First-principles data

Task: estimate the B3LYP-D4/C-PCM with no outer waters result for [CrF2(H2O)3] in water (square pyramidal, quintet).
Answer: bond length from Cr to F 1.934 Å, shortest bond length from Cr to water 2.112 Å and longest bond length from Cr to water 2.447 Å